MgHg2Zn2Se5 (space group I-4m2) by PET-OMAD-S (machine-learned potential) → B_0 54 GPa